Computed values

| compound | case | method | remark | removal energy (at the easiest site found, with any ligands taken from the surface) [eV] |
|---|---|---|---|---|
| initially bare tetragonal SrTiO3(001), SrO-ended, after adsorbing 14.9 HF per nm² | removal of one surface atom as SrF2(g), 1.21 nm² cell | HSE06//r2SCAN+rVV10 | not checked against measurements; a rebuilt layer, which a real surface needn't reach; an upper bound | 3.90 |
| partially F-substituted Ge(100)-(2×1) with one OH and one H per dimer and all OH on the same side of the row, 1.6 OH nm⁻² exchanged for F | removal of one surface atom as GeF2(g), 1.28 nm² surface cell | r2SCAN+rVV10 | not checked against measurements; an upper bound | 3.53 |
| HCl/a-HfO2 (coverage 7.5 nm⁻², clean starting surface) | removal of one surface atom as H2O(g), 1.20 nm² surface cell | r2SCAN+rVV10 | not checked against measurements; a rebuilt layer, which a real surface needn't reach; an upper bound; one patch of a glass that a learned potential made | 1.25 |
| initially bare Ir(100), after adsorbing 6.8 O per nm² | removal of one surface atom as Ir(g), 1.18 nm² cell | rev-vdW-DF2//r2SCAN+rVV10 | not checked against measurements; an upper bound | 8.65 |
| initially bare 4H-SiC(11-20), after adsorbing 7.5 H per nm² | removal of one surface atom as SiH4(g), 1.07 nm² cell | rev-vdW-DF2//r2SCAN+rVV10 | not checked against measurements; an upper bound | 6.85 |
| initially bare ZrN(100), after replacing 9.5 N per nm² by 3 F each | removal of one surface atom as ZrF2(g), 0.84 nm² cell | rev-vdW-DF2//r2SCAN+rVV10 | not checked against measurements; a rebuilt layer, which a real surface needn't reach; an upper bound; its electronic state is in doubt | 4.82 |
| initially clean Nb(110) after adsorption of 9.8 Br atoms per nm² | removal of one surface atom as NbBr5(g), 0.92 nm² surface cell | rev-vdW-DF2//r2SCAN+rVV10 | not checked against measurements; an upper bound | 6.16 |
| monolayer MoS2, after adsorbing 2.9 H per nm² | removal of one surface atom as SH(g), 1.40 nm² cell | RPBE//r2SCAN+rVV10 | not checked against measurements; a rebuilt layer, which a real surface needn't reach; an upper bound | 0.32 |
| initially bare bixbyite-type Y2O3(111) after O → 2 Br exchange at 1.5 O sites per nm² | removal of one surface atom as YBr3(g), 1.94 nm² surface cell | rev-vdW-DF2//r2SCAN+rVV10 | not checked against measurements; an upper bound | 7.61 |
| initially clean Ag(111) after adsorption of 10.4 Br atoms per nm² | removal of one surface atom as AgBr(g), 0.86 nm² surface cell | r2SCAN+rVV10 | not checked against measurements; a rebuilt layer, which a real surface needn't reach; an upper bound | 2.08 |
| initially bare GaAs(110), after adsorbing 3.0 Cl per nm² | removal of one surface atom as GaCl(g), 1.35 nm² cell | rev-vdW-DF2//r2SCAN+rVV10 | not checked against measurements; a rebuilt layer, which a real surface needn't reach; an upper bound | 2.01 |
| alpha-Al2O3 (0001) bearing 15.3 bridging OH per nm², with 10.2 OH per nm² replaced by Br | removal of one surface atom as AlBr3(g), 1.37 nm² surface cell | HSE06//r2SCAN+rVV10 | not checked against measurements; a rebuilt layer, which a real surface needn't reach; an upper bound | 0.51 |
| (0001)-oriented GaN with NH2 (θ = 0.75) and NH3 (θ = 0.25) preadsorbed on separate top Ga atoms, plus HF adsorbed at an areal density of 7.6 × 10¹⁴ cm⁻² | removal of one surface atom as GaF3(g), 1.05 nm² surface cell | RPBE//r2SCAN+rVV10 | not checked against measurements; an upper bound; the polar slab has an unscreened field | 5.55 |
| initially adsorbate-free monoclinic ZrO2(001) (restructured, HF uptake of 11.2 molecules nm⁻²) | removal of one surface atom as H2O(g), 1.07 nm² surface cell | HSE06//r2SCAN+rVV10 | not checked against measurements; a rebuilt layer, which a real surface needn't reach; an upper bound | 0.59 |
| F adsorbed on clean AlN(10-10), coverage 6.5 nm⁻² | removal of one surface atom as AlF3(g), 0.93 nm² surface cell | HSE06//r2SCAN+rVV10 | not checked against measurements; a rebuilt layer, which a real surface needn't reach; an upper bound | 7.76 |
| La2O3 (0001) facet (hexagonal phase, hydroxylated with OH, rearranged) after an areal HCl uptake of 3.3 nm⁻² | removal of one surface atom as LaCl3(g), 1.20 nm² surface cell | r2SCAN+rVV10 | not checked against measurements; a rebuilt layer, which a real surface needn't reach; an upper bound | 6.57 |
| amorphous Si2N2O with NH2 (1.7 nm⁻²), OH (3.4 nm⁻²) and NH (3.4 nm⁻²), after adsorption of HCl at 5.1 nm⁻² | removal of one surface atom as SiCl4(g), 1.18 nm² surface cell | RPBE//r2SCAN+rVV10 | not checked against measurements; a rebuilt layer, which a real surface needn't reach; an upper bound; one patch of a glass that a learned potential made; the starting surface has a lower form | 6.18 |
| diamond(111), with one H on each top C atom, after replacing 9.1 H per nm² by F | removal of one surface atom as CF(g), 0.88 nm² surface cell | RPBE//r2SCAN+rVV10 | not checked against measurements; an upper bound | 8.52 |
| (111) surface of CoSi2, terminated by a Si-Co-Si trilayer and initially bare, after adsorbing 8.2 O per square nanometre | removal of one surface atom as SiO(g), 1.10 nm² surface cell | rev-vdW-DF2//r2SCAN+rVV10 | not checked against measurements; a rebuilt layer, which a real surface needn't reach; an upper bound | 3.13 |
| Si(111), with one H on each top Si atom, after adsorbing 3.5 HCl per nm² | removal of one surface atom as SiCl4(g), 1.15 nm² cell | RPBE//r2SCAN+rVV10 | not checked against measurements; a rebuilt layer, which a real surface needn't reach; an upper bound | 3.78 |
| hydroxylated MgO(111) surface (13.1 bridging OH per nm²) after substitution of 13.1 OH per nm² with F | removal of one surface atom as MgF2(g), 0.92 nm² surface cell | RPBE//r2SCAN+rVV10 | not checked against measurements; an upper bound | 5.07 |
| anatase TiO2(001) following replacement of oxygen by chlorine on the bare surface, 3.1 O/nm² removed and 2 Cl added per O | removal of one surface atom as TiCl4(g), 1.28 nm² surface cell | HSE06//r2SCAN+rVV10 | not checked against measurements; a rebuilt layer, which a real surface needn't reach; an upper bound; the starting surface has a lower form | 2.05 |
| initially clean Rh(100) after adsorption of 13.9 N atoms per nm² | removal of one surface atom as Rh(g), 1.15 nm² surface cell | r2SCAN+rVV10 | not checked against measurements; a rebuilt layer, which a real surface needn't reach; an upper bound; r2SCAN+rVV10's magnetism here may be an artefact | 7.06 |
| originally bare cubic-phase TaN(100) in which 5.2 N per nm² were replaced by 3 Cl apiece | removal of one surface atom as Ta(g), 0.77 nm² surface cell | rev-vdW-DF2//r2SCAN+rVV10 | not checked against measurements; a rebuilt layer, which a real surface needn't reach; an upper bound; r2SCAN+rVV10's magnetism here may be an artefact; the slab may be too thin; the starting surface has a lower form | 9.66 |